DFT results

- Cs2K2HgSb2 (R-3m): DFT-r2SCAN atomic volume 50.5 Å^3/atom
- NiCuAl2 (Fm-3m): DFT-HSE06 mean density of states in a window of roughly ±0.4 eV centred on E_F 0.175 states/eV per atom
- SrSnF6 (R-3), point defect Ga_{Sn}, 1 of 4 replaced: DFT-HSE06 (remark: doubtful: it includes the strain energy of another functional's geometry) substitutional energy 4.02 eV
- sodium nickel dioxide (Pmmn): DFT (LDA) mean density of states in a window of roughly ±0.2 eV centred on E_F 0.277 states/eV per atom